DFT results

- monoclinic Cl8 Fe2 K1 Tl1 (C2/m): r2SCAN+U+rVV10 ΔH_f -1.27 eV/atom
- C8H9NO2 (P21/c): r2SCAN+rVV10 ΔH_f -0.18 eV/atom
- tetragonal Rh1 Ru2 Sc3 (P4/mmm): r2SCAN ΔH_f -0.76 eV/atom
- monoclinic Cl8 Li2 Np1 Sc1 (P2/m): r2SCAN+rVV10 ΔH_f -2.32 eV/atom